crystal, symmetry, case, method, remark, result
TiSiC2, P-4m2, +0.8% uniaxial strain along [100], r2SCAN, -, lowest optical phonon at the zone centre (negative if imaginary) 274.3 cm⁻¹; mean lattice thermal conductivity at 300 K 100.9 W/(m K); lattice thermal conductivity across the c axis at 300 K 117.5 W/(m K); lattice thermal conductivity along the c axis at 300 K 67.77 W/(m K); mean lattice thermal conductivity at 300 K with a single isotope of each element 112.1 W/(m K)
In4NP2As, P3m1, on the lattice of In4NP2Sb, HSE06, -, lowest optical phonon at the zone centre (negative if imaginary) 43.25 cm⁻¹
Ta3NbVN5, P3m1, -, MACE-MPA-0 (machine-learned potential), -, lowest optical phonon at the zone centre (negative if imaginary) 53.13 cm⁻¹
RbAgO2, Pmmm, -, PBEsol, -, lowest optical phonon at the zone centre (negative if imaginary) 69.14 cm⁻¹
Ni3Zn3Si, R-3m, -, HISS, -, lowest optical phonon at the zone centre (negative if imaginary) 62.13 cm⁻¹
SrCuSF, P4/nmm, -, r2SCAN, -, lowest optical phonon at the zone centre (negative if imaginary) 69.07 cm⁻¹; mean electronic relative permittivity 4.889; long-wavelength refractive index (mean over directions) 2.211; birefringence (extraordinary less ordinary index) -0.337
CaAgSeCl, R-3m, +3% biaxial strain in the (0001) plane, MACE-MPA-0+D3(BJ) (machine-learned potential), -, lowest optical phonon at the zone centre (negative if imaginary) 44.56 cm⁻¹
LiMgP, P63mc, -, PET-OMat-S (machine-learned potential), -, lowest optical phonon at the zone centre (negative if imaginary) 119.5 cm⁻¹; mean lattice thermal conductivity at 300 K 6.007 W/(m K); lattice thermal conductivity across the c axis at 300 K 6.124 W/(m K); lattice thermal conductivity along the c axis at 300 K 5.774 W/(m K); mean lattice thermal conductivity at 300 K with a single isotope of each element 6.073 W/(m K)
SrLaIr2P2, P-3m1, -, PBEsol, -, lowest optical phonon at the zone centre (negative if imaginary) 59.73 cm⁻¹
NdFe2Si2, I4/mmm, -, SevenNet-l3i5 (machine-learned potential), -, lowest optical phonon at the zone centre (negative if imaginary) 123.1 cm⁻¹
MoSbF6, R-3, -, HSE06, doubtful: it relaxed to a cell whose proportions differ from the given one's by over 8%, lowest optical phonon at the zone centre (negative if imaginary) 51.51 cm⁻¹
Sr2TaNbO7, Cm, -4.5% biaxial strain in the (001) plane, PBEsol, -, lowest optical phonon at the zone centre (negative if imaginary) 48.85 cm⁻¹; mean electronic relative permittivity 3.454; long-wavelength refractive index (mean over directions) 1.858
InSCl, P21/m, -, HSE06+D3, -, lowest optical phonon at the zone centre (negative if imaginary) 44.69 cm⁻¹
AgI, Cmme, -, HSE06+D3(BJ), -, lowest optical phonon at the zone centre (negative if imaginary) -37.05 cm⁻¹
L12 Pd3Sn, Pm-3m, -, vdW-DF3-opt1, -, lowest optical phonon at the zone centre (negative if imaginary) 114.2 cm⁻¹
L12 TaRh3, Pm-3m, -, PBEsol, -, lowest optical phonon at the zone centre (negative if imaginary) 131.8 cm⁻¹
Ba2LaTaO6, R-3, -1.2% biaxial strain in the (10-10) plane, MACE-MPA-0 (machine-learned potential), -, lowest optical phonon at the zone centre (negative if imaginary) 55.89 cm⁻¹
HfZr2Rh6Ga3, Immm, at 2.5 GPa, r2SCAN, -, lowest optical phonon at the zone centre (negative if imaginary) 101.5 cm⁻¹
L12 TiIr3, Pm-3m, -, HSE06, -, lowest optical phonon at the zone centre (negative if imaginary) 135.4 cm⁻¹
SrSc2TiO6, P-3m1, -, PBEsol, -, lowest optical phonon at the zone centre (negative if imaginary) -222.9 cm⁻¹; mean electronic relative permittivity 5.522; long-wavelength refractive index (mean over directions) 2.350
In3BP3Sb, Amm2, -, PBEsol, -, lowest optical phonon at the zone centre (negative if imaginary) 49.07 cm⁻¹
Al4P3Sb, Amm2, -3.6% uniaxial strain along [100], r2SCAN, -, lowest optical phonon at the zone centre (negative if imaginary) 63.70 cm⁻¹; mean lattice thermal conductivity at 300 K 37.46 W/(m K); mean lattice thermal conductivity at 300 K with a single isotope of each element 38.05 W/(m K)
ZrMoV4, F-43m, -, HSE06, -, lowest optical phonon at the zone centre (negative if imaginary) 182.4 cm⁻¹
LaCuS2, P3m1, -, r2SCAN, -, lowest optical phonon at the zone centre (negative if imaginary) 50.41 cm⁻¹